Crystal; Symmetry; Case; Theory; out-of-plane strain normal to (0001) [%]
Mg₂Zn₃O₅; R3m; (0001) plane strained biaxially by -2.4%; GGA-PBE; 1.711
HfSSe; P3m1; (0001) plane strained biaxially by +1%; PBE+D3(BJ); -0.405
ScVSe₂Te₂; P6̄m2; (0001) plane strained biaxially by +1%; PBE+D3(BJ); -0.402
SiGe; R3m; (0001) plane strained biaxially by +2.4%; GGA-PBEsol; -0.963
ZrSn₃Se₈; P3̄m1; (0001) plane strained biaxially by +1.5%; rVV10; -1.518
Zn₂STe; R3m; (0001) plane strained biaxially by -1.6%; GGA-PBEsol; 1.006
InAlO₃; P6₃/mmc; (0001) plane strained biaxially by -1.5%; r²SCAN; 1.280
In₄Se₃S; P3m1; (0001) plane strained biaxially by +1%; PBE+D3(BJ); -0.686
CoCu; P3m1; -1.5% biaxial strain in the (0001) plane; GGA-PBE; 0.889
Ga3N2As; P3m1; +1% biaxial strain in the (0001) plane; r²SCAN; -0.454
InGa₃Te₄; P3m1; (0001) plane strained biaxially by +1%; PBE+D3(BJ); -0.732
SrMn₂As₂; P3̄m1; (0001) plane strained biaxially by -1.6%; GGA-PBE; 0.875